Simulation summary

## Ni₂Ga₂Al [P3̄m1]
rSCAN results
remark: doubtful: it includes the strain energy of another functional's geometry
formation energy: -0.51 eV/atom

## LaInTe₂ [R3m]
vdW-DF results
formation energy: -1.17 eV/atom

## ScAgCuSi [F-43m]
DFT-HSE06 results
formation energy: -0.19 eV/atom

## LiAlSe2O8 [C2/m]
r2SCAN+D3(BJ) results
formation energy: -1.49 eV/atom

## RbCdSbBr₆ [P312]
DFT-PBEsol results
formation energy: -1.10 eV/atom

## Ag2GaAlO4 [I-4]
DFT-HSE06 results
formation energy: -1.61 eV/atom

## vacancy-ordered double perovskite Rb₂TeBr₆
PET-OMat-S (machine-learned potential) results
formation energy: -1.20 eV/atom

## Cs3Ag2Cl [P4/mmm]
DFT-PBEsol results
formation energy: -0.53 eV/atom

## ZrTi₂NbN₄ [P4/mmm]
DFT-HSE06 results
remark: doubtful: it includes the strain energy of another functional's geometry
formation energy: -1.59 eV/atom

## RbBeSb [P-6m2]
DFT-HSE06 results
remark: doubtful: it includes the strain energy of another functional's geometry
formation energy: -0.28 eV/atom

## Au₂NaAg₅ [Cmmm]
BEEF-vdW results
formation energy: -0.08 eV/atom

## B₆Ge [R3̄m]
DFT-r2SCAN results
formation energy: 0.06 eV/atom

## Zr₅TiSi₄ [P4/m]
DFT (LDA) results
formation energy: -0.93 eV/atom

## In₅NAs₄ [R3m]
PET-OMAD-S (machine-learned potential) results
formation energy: -0.02 eV/atom

## Zn₂Hg₄Se₃S₃ [P1]
DFT-r2SCAN results
formation energy: -0.46 eV/atom

## Rb₂ZrBr₆ [Fm3̄m]
PET-MAD-S 1.6 (machine-learned potential) results
formation energy: -1.99 eV/atom